First-principles data

At the rev-vdW-DF2 level, the reaction Ir(cyclo[CCH2CH2CHCHCH2CH2CH])(MeCp)* → Ir(MeCp)* + cyclo[CCH2CH2CHCHCH2CH2CH]* on Ir(100) (remark: this method missed its lab check; an adsorbate's ring lies on the surface, and has nearly left its metal; a much lower path may exist; no saddle, and the path may rise further) shows an Ea along the proposed path (from the adsorbed reactant) of 1.09 eV.
According to r²SCAN+rVV10//rev-vdW-DF2, the reaction RhCl(CO)2* → Rh(CO)2* + Cl* on Rh(211) precovered with 3.7 Si per nm² (1.07 nm² cell) (remark: the same calculation in rev-vdW-DF2 missed its lab check on clean surfaces' barriers; a bond is so stretched that an adsorbate may be little more than its pieces; a ligand is bound by another atom than usual; an adsorbed state may be short-lived; it may split as it lands; no saddle, as the path falls straight to the products; the slab's lower magnetic state isn't used; the top lies below the separated reactants or products) has an Ea along the proposed path (from the adsorbed reactant) of -0.06 eV.